Calculated properties

Crystal, Method, Remark, Hopping rate per path for step descent at 25 °C [s⁻¹], Hopping rate per path for step descent at 100 °C [s⁻¹], Hopping rate per path for step descent at 250 °C [s⁻¹], Hopping rate per path for step descent at 400 °C [s⁻¹]
single Ir adatom at an A-type step on Ir(111) with W in every other edge site, transition-state theory on r2SCAN+rVV10, this method missed its lab check on barriers; the added element's arrangement is assumed, 360000, 8.4e+06, 3e+08, 2.2e+09
"a single Cu adatom at a B step (with a triangular microfacet), with In in every second site of its edge, of Cu(111)", transition-state theory on r2SCAN+rVV10, "this method missed its lab check on barriers; the adatom is metastable, as it's lower once it enters or rearranges the surface; the added element's arrangement is assumed", 2500, 190000, 2.7e+07, 4.2e+08
"a single Ru adatom at an A step (with a square microfacet), with Sb in every third site of its edge, of Ru(0001)", transition-state theory on r2SCAN+rVV10 with PBEsol's prefactor, "this method missed its lab check on barriers; the adatom is metastable, as it's lower once it enters or rearranges the surface; functionals disagree on its spin; the slab's magnetism may be an artefact; the added element's arrangement is assumed", 0.28, 120, 130000, 6.2e+06
one adsorbed Al atom at a B-type step (triangular microfacet) of Al(111) with an alternating Al–Si step edge, transition-state theory on PBEsol with r2SCAN+rVV10's prefactor, "the same calculation in r2SCAN+rVV10 missed its lab check on barriers; the added element's arrangement is assumed; only a scale, as the barrier is under 3 kT", 1.2e+12, 1.4e+12, 1.7e+12, 1.9e+12
"a single Mo adatom at a close-packed step, with In in every second site of its edge, of Mo(110)", transition-state theory on r2SCAN+rVV10, "this method missed its lab check on barriers; the adatom is metastable, as it's lower once it enters or rearranges the surface; the slab's magnetism may be an artefact; the added element's arrangement is assumed", 9.5e-22, 6.5e-15, 4e-07, 0.0084
"a single Rh adatom at an A step (with a square microfacet), with Ag in every second site of its edge, of Rh(111)", transition-state theory on r2SCAN+rVV10 with PBEsol's prefactor, "this method missed its lab check on barriers; the adatom is metastable, as it's lower once it enters or rearranges the surface; the program warned about an electronic state; the slab's magnetism may be an artefact; the added element's arrangement is assumed", 7.1e-08, 0.00059, 18, 5300
isolated Al atom adsorbed at the B-type ledge of Co(0001) (triangular microfacet geometry), transition-state theory on RPBE, the same calculation in r2SCAN+rVV10 missed its lab check on barriers, 450, 41000, 7.3e+06, 1.3e+08